[DFT (PBEsol)] Mo3WN4 (space group P-6m2), +2.4% shear, axes [11-20] and [1-100]: density of states within about 0.2 eV of the Fermi level = 0.360 states/eV per atom, energy relative to the unstrained cell = 3.886 meV/atom, shear stress = 5.258 GPa
[LAK] NbInS4 (space group R-3m): density of states within about 0.2 eV of the Fermi level = 0.431 states/eV per atom
[r2SCAN meta-GGA] In4CuAg (space group I422) (remark: doubtful: the k-mesh, or the interpolation on it, may be too coarse): density of states within about 0.2 eV of the Fermi level = 0.362 states/eV per atom
[r2SCAN meta-GGA] HfSn2Te4Se2, isolated sheet: density of states within about 0.2 eV of the Fermi level = 0.256 states/eV per atom
[LAK] FeLiAs (space group P4/nmm): density of states within about 0.2 eV of the Fermi level = 0.461 states/eV per atom, spin polarisation near the Fermi level = -19.69 %, largest spin moment on one atom = 2.823 μB
[SCAN] Li (space group Fm-3m): density of states within about 0.2 eV of the Fermi level = 0.470 states/eV per atom, mean Fermi velocity = 8.493 10⁵ m/s
[DFT (PBEsol)] Cr3Si (space group Fm-3m), +3% biaxial (110) strain at constant perpendicular cell length (remark: doubtful): density of states within about 0.2 eV of the Fermi level = 0.806 states/eV per atom, mean Fermi velocity = 2.392 10⁵ m/s, spin polarisation near the Fermi level = -25.01 %, largest spin moment on one atom = 1.184 μB, energy relative to the unstrained cell = 26.36 meV/atom, mean in-plane stress, positive in tension = 12.15 GPa
[r2SCAN meta-GGA] Al3Ta2 (space group P4/m): density of states within about 0.2 eV of the Fermi level = 0.403 states/eV per atom
[DFT (PBE)] Hg4Sb (space group R-3m), external pressure of 4.5 GPa: density of states within about 0.2 eV of the Fermi level = 0.361 states/eV per atom
[DFT (PBEsol)] HgSnSeTe (space group Pmm2), -1% [001] uniaxial strain: density of states within about 0.2 eV of the Fermi level = 0.225 states/eV per atom, mean Fermi velocity = 6.993 10⁵ m/s, energy relative to the unstrained cell = 0.219 meV/atom, uniaxial stress, positive in tension = -0.310 GPa
[DFT (PBE)] Pt3SSe5 (space group R3), -3% biaxial strain in the (0001) plane (remark: doubtful): density of states within about 0.2 eV of the Fermi level = 0.158 states/eV per atom
[DFT (PBE)] GeZnTe2 (space group I4/mcm), using the SnZnTe2 cell parameters: density of states within about 0.2 eV of the Fermi level = 0.494 states/eV per atom
[PW91] α-W: density of states within about 0.2 eV of the Fermi level = 0.456 states/eV per atom, mean Fermi velocity = 8.028 10⁵ m/s
[SCAN] W4MoN5 (space group P-6m2), -0.5% uniaxial strain along [0001]: density of states within about 0.2 eV of the Fermi level = 0.518 states/eV per atom
[DFT (PBE)] α′-FeCo: density of states within about 0.2 eV of the Fermi level = 0.682 states/eV per atom, mean Fermi velocity = 4.006 10⁵ m/s, spin polarisation near the Fermi level = -53.94 %, largest spin moment on one atom = 2.802 μB; vs experiment: ordered moment 2.9 μB (for Fe)
[GFN1-xTB (tight binding)] SnGe7 (space group Cm), external pressure of 2 GPa: density of states within about 0.2 eV of the Fermi level = 0.029 states/eV per atom
[DFT (PBEsol)] Pt2V (space group Immm), using the VNi2 cell parameters: density of states within about 0.2 eV of the Fermi level = 0.499 states/eV per atom, mean Fermi velocity = 6.012 10⁵ m/s, Drude plasma energy (mean over directions) = 7.277 eV, resistivity times mean free path, ρλ (mean over directions) = 6.744 10⁻¹⁶ Ω m²
[optB88-vdW] Sn2CGe (space group P-4m2): density of states within about 0.2 eV of the Fermi level = 0.141 states/eV per atom
[r2SCAN meta-GGA] L12 InPt3: density of states within about 0.2 eV of the Fermi level = 0.739 states/eV per atom, mean Fermi velocity = 4.093 10⁵ m/s
[PBE+D3(BJ)] SnSSe (space group R3m): density of states within about 0.2 eV of the Fermi level = 0.255 states/eV per atom, mean Fermi velocity = 4.342 10⁵ m/s
[DFT (PBE)] Ag2PdSn (space group Pm), -2% biaxial strain in the (001) plane: density of states within about 0.2 eV of the Fermi level = 0.376 states/eV per atom, energy relative to the unstrained cell = 5.236 meV/atom, mean in-plane stress, positive in tension = -2.261 GPa
[RPBE] Mo2WTa (space group Cmm2): density of states within about 0.2 eV of the Fermi level = 0.428 states/eV per atom, mean Fermi velocity = 7.090 10⁵ m/s
[DFT (PBEsol)] InGaNAs (space group R3m): density of states within about 0.2 eV of the Fermi level = 0.104 states/eV per atom
[r2SCAN+rVV10] InLiO (space group P4/mmm): density of states within about 0.2 eV of the Fermi level = 0.123 states/eV per atom
[r2SCAN meta-GGA] C15 Pd2Ca: density of states within about 0.2 eV of the Fermi level = 0.505 states/eV per atom, shear modulus (Hill average) = 40.19 GPa, Young's modulus (Hill average) = 106.9 GPa, elastic constant C11 = 144.2 GPa, elastic constant C12 = 84.85 GPa, elastic constant C44 = 49.26 GPa
[r2SCAN meta-GGA] WReS4 (space group P-6m2): density of states within about 0.2 eV of the Fermi level = 0.368 states/eV per atom, spin polarisation near the Fermi level = 74.81 %, largest spin moment on one atom = 0.840 μB
[DFT-LDA] PtCoW2 (space group Pmm2), external pressure of 2 GPa: density of states within about 0.2 eV of the Fermi level = 0.553 states/eV per atom, mean Fermi velocity = 4.587 10⁵ m/s
[DFT (PBE)] NbTa2HfC4 (space group Cmmm), +3% [100] uniaxial strain: density of states within about 0.2 eV of the Fermi level = 0.303 states/eV per atom, energy relative to the unstrained cell = 14.01 meV/atom, uniaxial stress, positive in tension = 12.92 GPa
[DFT (PBE)] MoW2N3 (space group P-6m2), -3% axial strain along [1-100] at fixed cross-section: density of states within about 0.2 eV of the Fermi level = 0.524 states/eV per atom, energy relative to the unstrained cell = 19.10 meV/atom, uniaxial stress, positive in tension = -20.94 GPa
[optB88-vdW] VTaS5 (space group I4mm): density of states within about 0.2 eV of the Fermi level = 0.614 states/eV per atom
[DFT (PBE)] alpha-Tl: density of states within about 0.2 eV of the Fermi level = 0.442 states/eV per atom, shear modulus (Hill average) = 5.14 GPa, Young's modulus (Hill average) = 14.51 GPa, elastic constant C11 = 29.92 GPa, elastic constant C12 = 25.45 GPa, elastic constant C13 = 22.16 GPa; vs experiment: shear modulus 2.71 GPa, Young's modulus 7.9 GPa (hcp, 298 K), C11 40.8 GPa (hexagonal, single crystal, 298 K, adiabatic), C12 36.6 GPa (α-Tl, hcp), C13 29 GPa (single crystal, 300 K)
[revPBE] Sn2AuPd (space group P-3m1): density of states within about 0.2 eV of the Fermi level = 0.370 states/eV per atom, mean Fermi velocity = 9.280 10⁵ m/s